formula, symmetry, system, method, result
Ni9Sn2W, No. 123, "zinc-for-tin substitution (ZnSn), 1 in 8", HSE, substitution energy -0.12 eV
Ga2InP2Sb(010) surface, No. 8, 4.1 Å film, HSE, ionization energy 5.68 eV
Ba2O5Y2(010) surface, No. 12, 6.4 Å film, GGA-PBEsol, computed band gap 2.19 eV
Nb5Cu, P4/mmm, -, r²SCAN, density of states within about 0.2 eV of the Fermi level 0.959 states/eV per atom